{"formula": "gaseous SiMe3(StBu)", "case": "name: (tert-butanethiolato)trimethylsilane", "xc": "binary-encounter-Bethe (BEB) theory on Hartree-Fock orbitals with an ωB97M-V threshold", "remark": "not checked against measurements", "total electron-impact ionization cross section at the peak [Å²]": 26.0, "electron kinetic energy at the ionisation cross-section peak (E_peak) [eV]": 71}
{"formula": "a free-standing (011) film of 8 cation layers cut from polar orthorhombic (Pca21) HfO2", "case": "polar axis c, with 2 H2O taken up on each face per 37 Å² cell", "xc": "r2SCAN+rVV10", "remark": "not checked against measurements", "d_7,8 (cation layers numbered from the P+ surface) [Å]": 1.631}
{"formula": "gas-phase reaction Lu(OEt)3 → Lu(OH)(OEt)2 + C2H4", "xc": "CCSD(T)//PBE0-D3(BJ)", "remark": "not checked against measurements", "ΔH_298K for the reaction [kJ mol⁻¹]": 53.6}
{"formula": "the aqueous equilibrium [Ti(H2O)7]⁴⁺ + Cl⁻ ⇌ [TiCl(H2O)5]³⁺ + 2 H2O", "xc": "r2SCAN-D4/SMD//B3LYP-D4 with 12 explicit outer waters", "remark": "the same calculation in ωB97M-V/SMD missed its lab check; the method's mean absolute error on like measurements is 1.9 log units", "decadic logarithm of the complexation constant at 25 °C": 7.5}
{"formula": "aqueous cleavage of the Si-O bond of Si(OSi(OH)3)(OH)2-OSi(OH)3 (a cluster model of SiO2) by water", "case": "3 further explicit waters, in pure water, associative path", "xc": "PBE0-D3(BJ)/SMD//B3LYP-D4", "remark": "this method missed its lab check; in ωB97M-V/SMD it lies below a neighboring minimum, so is no barrier from that side", "ΔG_TS1 vs. isolated reactants (Si–O bond making plus 2 H transfers, T = 25 °C) [kJ mol⁻¹]": 65.4, "G(TS2) − G(separated reactants) for H transfer at 25 °C [kJ mol⁻¹]": 69.9}
{"formula": "CaCu4In", "sg": "F-43m, #216", "case": "(110) top surface, current in that plane and perpendicular to [1-10], single crystal with fully diffuse surfaces", "xc": "r2SCAN + a Boltzmann size-effect model", "remark": "not checked against measurements; its bulk resistivity comes from a calculation that missed its lab check", "resistivity of a 5 nm wide square wire at 295 K [μΩ-cm]": 36.4, "resistivity of a 10 nm wide square wire at 295 K [μΩ-cm]": 25.5, "resistivity of a 20 nm wide square wire at 295 K [μΩ-cm]": 19.8}
{"formula": "Si2N2O (amorphous)", "case": "one H2O molecule, at one cell's bottleneck, in a ring of 7 Si, 6 N and 1 O atoms, centred 0.96 Å from the nearest atom of the undisturbed glass, closest contact H to O 1.38 Å", "xc": "transition-state theory on r2SCAN+rVV10", "remark": "not checked against measurements; a learned potential made the glass; may hold only below about 10^2 Pa; for the intact gas, which may also react with the glass; uncertain by an order of magnitude or more; a real film may be far more permeable", "decadic logarithm of the gas permeability coefficient in mol·m⁻¹·s⁻¹·Pa⁻¹ for that cell at infinite dilution and 25 °C": -63.2}
{"formula": "interstitial H in amorphous In-Zn oxide (In:Zn = 1:2)", "case": "156-atom sample no. 4", "xc": "HSE06 + transition-state theory with r2SCAN prefactors", "remark": "a learned potential made the glass; the activation energy is too high, to judge by measurements", "activation energy of diffusion for the defect in the +1 charge state, 100–400 °C [eV]": 1.12, "log10 of the diffusion pre-exponential factor D0 in cm²/s, charge state +1, 100 to 400 °C": -1.5}